Task: estimate the LDA result for Mg2Zn8Se2Te5S3 [Pm] (remark: doubtful: it includes the strain energy of another functional's geometry).
Answer: energy relative to the composition-weighted average of MgZn4SeTe4 and MgZn4SeS4 in their R3m forms 15.71 meV atom⁻¹